At the HSE06 level, the (001) surface of LaP5 (P21/m) (ending in La over 2 P, from the bulk band edges) shows an E_vac − E_VBM of 3.70 eV.
At the r2SCAN+rVV10 level, the (-111) surface plane of AuP10 (P-1) (Au2P-terminated, with 2 P beneath, from the bulk band edges) shows an E_vac − E_VBM of 4.92 eV.
According to HSE06, the (001) surface plane of LiSrBi (Pnma) (Sr-terminated, with Bi beneath, from the bulk band edges) has an E_vac − E_VBM of 2.29 eV.
According to r2SCAN, the (11-1) surface of DyTaO4 (P2/c) (ending in O over 2 O, from the bulk band edges) (remark: 4f levels left out) has an E_vac − E_VBM of 7.53 eV.
At the r2SCAN level, the (100) surface plane of orthorhombic ruthenium sesquisilicide (Si-terminated, with 2 Ru beneath, from the bulk band edges) shows an E_vac − E_VBM of 5.00 eV.
According to HSE06, the (101) surface of Co2IrO6 (P42/mnm) (ending in O over Co, O and O, from the bulk band edges) has an E_vac − E_VBM of 6.56 eV.
According to r2SCAN+rVV10, the (10-11) surface plane of Cu3NbTe3Se (R3m) (terminated by half a plane of Cu, with Te beneath, from the bulk band edges) has an E_vac − E_VBM of 4.54 eV.
According to r2SCAN+U, the (10-10) surface plane of Zn2Mo3O8 (P63mc) (terminated by half a plane of O, with O beneath, from the bulk band edges) has an E_vac − E_VBM of 6.03 eV. In experiments on Zn2Mo3O8 (P63mc), the ionisation energy is 6.3 eV (film).
According to HSE06, the (130) surface plane of BaLaAgS3 (Cmcm) (Ag-terminated, with BaS beneath, from the bulk band edges) has an E_vac − E_VBM of 4.91 eV.
According to HSE06, the (0001) surface of Ge2TeSe (R-3m) (ending in half a plane of Ge over Se, from the bulk band edges) has an E_vac − E_VBM of 4.33 eV.
According to r2SCAN+U, the (001) surface of Ba2Ti6O13 (C2/m) (ending in Ba (out of BaTi) over O, from the bulk band edges) has an E_vac − E_VBM of 2.25 eV.
At the HSE06 level, the (10-10) surface of Ba5Ru2O10 (P63/mmc) (ending in half a plane of Ba4O2 over 2 O, from the bulk band edges) shows an E_vac − E_VBM of 3.95 eV.
At the HSE06 level, the (010) surface plane of SrCaMn2O6 (Pmc21) (terminated by 2 O, with O beneath, from the bulk band edges) shows an E_vac − E_VBM of 7.33 eV.
At the r2SCAN level, the (101) surface plane of BaMg2OsH8 (P42/mmc) (terminated by half a plane of H, with H beneath, from the bulk band edges) shows an E_vac − E_VBM of 5.28 eV.
At the HSE06 level, the (010) surface plane of RbHgSbSe3 (P21/c) (terminated by half a plane of Hg, with RbSe beneath, from the bulk band edges) shows an E_vac − E_VBM of 4.32 eV.
According to r2SCAN+rVV10, the (0001) surface plane of ordered W0.5Mo0.5Se2 (P-6m2) (Se-terminated, with W beneath, from the bulk band edges) has an E_vac − E_VBM of 5.09 eV.